Computed values

| Formula | Case | Method | Result |
|---|---|---|---|
| hydrogen-terminated germanium (110) with one Ge-H bond per top-layer atom | etch step (*Ge)(*GeH)2GeH + HCl(g) → (*GeH)2GeHCl + *GeH (HCl breaking the Ge-Ge back bond), 1.36 nm² supercell | r2SCAN+rVV10 | barrier ZPE correction (referenced to the adsorbed initial state) -0.05 eV; ZPE correction to the transition-state energy relative to the separated reactants -0.03 eV; ΔZPE_ads (before reaction) 0.02 eV; vibrational zero-point correction to the product energy with respect to the infinitely separated reactants 0.05 eV |
| α-cristobalite SiO$_2$(101) surface with 4.9 Si-CH$_3$ groups per nm² | etch step (*O)3Si(CH3) + HF(g) + NH3(g) → (*O)3SiF + CH4(g) + NH3(g) (HF replacing CH3, with NH3 as the proton's relay), 1.63 nm² supercell | r2SCAN+rVV10 | barrier ZPE correction (referenced to the adsorbed initial state) -0.05 eV; ZPE correction to the transition-state energy relative to the separated reactants 0.12 eV; zero-point contribution to the pre-reaction co-adsorption energy of the two molecules 0.17 eV; ZPE contribution to the overall reaction energy (reactants and products both separated) 0.04 eV |